| crystal | space group | functional | remark | result |
|---|---|---|---|---|
| Sr2ZrVO6 | P-1 | r2SCAN+U | - | electron effective mass 1.20 electron masses |
| Sc2AsSe | P4/mmm, no. 123 | r²SCAN | - | interband ε2 (0.5 eV) 4.6; interband ε2 (0.75 eV) 3.6; interband ε2 (1 eV) 3.0; interband ε2 (1.25 eV) 3.8; interband ε2 (1.5 eV) 4.2; interband ε2 (2 eV) 5.9 |
| potassium copper niobium sulfide (K2CuNbS4) | Fddd, no. 70 | r2SCAN+rVV10 | - | formation energy -1.22 eV per atom |
| K4UO2(PO4)2 | P4_2/nmc, no. 137 | r²SCAN | - | field gradient Vzz (P) -3.60 ×10²¹ V/m²; field gradient's asymmetry (P) 0.93 |
| calcium silver gallium germanide (Ca3AgGa3Ge2) | P-62m, no. 189 | r²SCAN | - | states at the Fermi level 0.19 per eV per atom |
| intermetallic NiPdAuSn | F-43m, no. 216 | r²SCAN | - | volume 15.7 Å³ per atom |
| Ba5B4O10F2 | C2/c, no. 15 | r²SCAN | - | electron mass (at 22° from c) 0.71 m_e; electron mass (at 4° from [101]) 0.87 m_e; electron mass (along b) 3.3 m_e |
| C14H10N6O4Zn | Cc, no. 9 | r2SCAN+rVV10 | - | volume 10.8 Å³ per atom |
| intermetallic Ba3AuAl4 | Pmmn, no. 59 | r²SCAN | metallic, and in good metals electrons carry most of the heat | bulk over shear modulus 3.31; longitudinal sound speed 3.06 km/s; transverse sound speed 1.42 km/s; mean sound speed 1.60 km/s; Debye temperature 150 K; minimum lattice thermal conductivity 0.33 W/(m K) |
| intermetallic Sc2TaAl9 | P4/mmm, no. 123 | r²SCAN | - | volume 16.6 Å³ per atom |
| Sr2Pt | C2/m | r2SCAN+rVV10 | - | states at the Fermi level per eV per atom of its element (Sr 4d) 0.42; states at the Fermi level per eV per atom of its element (Pt 5d) 0.086 |
| intermetallic Ag6AuZn5 | Immm, no. 71 | r²SCAN | - | elastic constant (C11) 144 GPa; elastic constant (C12) 106 GPa; elastic constant (C13) 84.3 GPa; elastic constant (C22) 112 GPa; elastic constant (C23) 108 GPa; elastic constant (C33) 140 GPa |